Calculated properties

Calculations on WTaAs₃(1 0 0) surface (C2/m) (11.0 Å thick) with r²SCAN yield a work function of 4.95 eV.
Calculations on Nb₂IrCo₃(101̄0) surface (P6₃/mmc) (4.1 Å thick) with HSE yield a work function of 3.88 eV.
With r2SCAN+SOC, we obtain for SrMg₂PtGa(1 0 0) surface (I4mm) (4.4 Å thick) a work function of 2.78 eV.
Calculations on BaFe₂Si₂(1 0 1) surface (I4/mmm) (11.4 Å thick) with GGA-PBEsol yield a work function of 4.12 eV.
Calculations on a thin film exposing the (110) face of MgYPdAu (thickness ~12 Å, Zn replacing the outermost Au atoms) with HSE yield a work function of 3.33 eV.
With GGA-PBEsol, we obtain for a thin film exposing the (001) face of Zr₃As₂ (thickness ~10 Å, Hf replacing the outermost Zr atoms) a work function of 4.06 eV.
Calculations on Zn₂Ga₂Al₃(1 0 0) surface (C2/m) (22.8 Å thick) with HSE03 yield a work function of 4.26 eV.
With BEEF-vdW, we obtain for the (010) surface of CaY5Se6 (C2/m) (12.1 Å film) a work function of 3.18 eV.
With rev-vdW-DF2, we obtain for PtSbSe(0 0 1) surface (P2₁3) (9.5 Å thick) a work function of 4.80 eV.
With DFT-LDA, we obtain for Sb₅Se₅S₂(1 0 0) surface (C2/m) (13.1 Å thick) a work function of 4.66 eV.
With GGA-PBEsol, we obtain for the (100) surface of TiRhPtAu (I-4m2) (7.9 Å film) a work function of 4.70 eV.
With r2SCAN+SOC, we obtain for Sc₅AuAl₄(1 1 0) surface (P4/mmm) (9.5 Å thick) a work function of 3.59 eV.